| compound | space group | system | method | substitution energy [eV] |
|---|---|---|---|---|
| Sr3NBi | Pm-3m | Si substituting for N, 1 in 7 | r2SCAN+rVV10 | 3.9 |
| CrB-type niobium monoboride | - | Cl substitutional on B, 1 in every 14 substituted | SevenNet-l3i5 (machine-learned potential) | 2.8 |